Computed values

At the r2SCAN level, GaPt2Sn3Sr2 (Cm, no. 8) shows an electric field gradient V_zz at Ga of 8.58 ×10²¹ V/m², a η_Q(Ga) of 0.12, a modulus of the gallium nuclear quadrupole coupling e²Qq/h of 35.5 MHz and a highest Ga NQR frequency of 17.8 MHz. At the r2SCAN level, Ba2SrBi6Ta6O27 (Immm) shows an electric field gradient V_zz at Ba of 4.45 ×10²¹ V/m², a η_Q(Ba) of 0.53, a modulus of the barium nuclear quadrupole coupling e²Qq/h of 25.4 MHz, a highest Ba NQR frequency of 13.3 MHz, an electric field gradient V_zz at Sr of -2.04 ×10²¹ V/m² and a η_Q(Sr) of 0.62. According to r²SCAN+rVV10, Cl7SeZr3 (P3m1, no. 156) has an electric field gradient V_zz at Zr of -3.58 ×10²¹ V/m², a η_Q(Zr) of 0.05, a modulus of the zirconium nuclear quadrupole coupling e²Qq/h of 15.2 MHz, a highest Zr NQR frequency of 4.56 MHz, an electric field gradient V_zz at Se of 1.14 ×10²¹ V/m² and a η_Q(Se) of 0.05. At the r2SCAN level, BFe6Ge2 (P-62m, no. 189) shows an electric field gradient V_zz at Ge of 8.25 ×10²¹ V/m², a η_Q(Ge) of 0.00, a modulus of the germanium nuclear quadrupole coupling e²Qq/h of 39.1 MHz, a highest Ge NQR frequency of 6.52 MHz, an electric field gradient V_zz at B of -0.29 ×10²¹ V/m² and a η_Q(B) of 0.00. According to r2SCAN, Cu3MgSi2 (Immm, no. 71) has an electric field gradient V_zz at Mg of -0.68 ×10²¹ V/m², a η_Q(Mg) of 0.44, a modulus of the magnesium nuclear quadrupole coupling e²Qq/h of 3.25 MHz and a highest Mg NQR frequency of 0.943 MHz. According to r²SCAN+rVV10, C4H16N10O6Se (P-1, no. 2) has an electric field gradient V_zz at Se of 0.79 ×10²¹ V/m² and a η_Q(Se) of 0.07. At the r2SCAN level, CuSr2Zn5 (Cmcm, no. 63) shows an electric field gradient V_zz at Cu of 5.32 ×10²¹ V/m², a η_Q(Cu) of 0.63, a modulus of the copper nuclear quadrupole coupling e²Qq/h of 28.3 MHz and a highest Cu NQR frequency of 15.0 MHz. At the r²SCAN+U level, CsF6MoPb (Imma, no. 74) shows an electric field gradient V_zz at Mo of 9.80 ×10²¹ V/m², a η_Q(Mo) of 0.06, a modulus of the molybdenum nuclear quadrupole coupling e²Qq/h of 5.21 MHz and a highest Mo NQR frequency of 1.56 MHz. At the r2SCAN level, As4La2Rh3Ta (P-4m2, no. 115) shows an electric field gradient V_zz at La of -1.35 ×10²¹ V/m², a η_Q(La) of 0.03, a modulus of the lanthanum nuclear quadrupole coupling e²Qq/h of 6.74 MHz, a highest La NQR frequency of 1.44 MHz, an electric field gradient V_zz at Ta of 6.20 ×10²¹ V/m² and a η_Q(Ta) of 0.00. According to r2SCAN, Ag5MgZn6 (Immm, no. 71) has an electric field gradient V_zz at Mg of 0.44 ×10²¹ V/m², a η_Q(Mg) of 0.30, a modulus of the magnesium nuclear quadrupole coupling e²Qq/h of 2.12 MHz and a highest Mg NQR frequency of 0.625 MHz. At the r²SCAN+rVV10 level, C14H12BBrN2O2 (C2/m, no. 12) shows an electric field gradient V_zz at B of 2.98 ×10²¹ V/m², a η_Q(B) of 0.33, a modulus of the boron nuclear quadrupole coupling e²Qq/h of 2.93 MHz, a highest B NQR frequency of 1.49 MHz, an electric field gradient V_zz at O of 9.40 ×10²¹ V/m² and a η_Q(O) of 0.09. At the r2SCAN level, CaYCuSi3 (Fmmm) shows an electric field gradient V_zz at Cu of 1.48 ×10²¹ V/m², a η_Q(Cu) of 0.41, a modulus of the copper nuclear quadrupole coupling e²Qq/h of 7.85 MHz and a highest Cu NQR frequency of 4.03 MHz.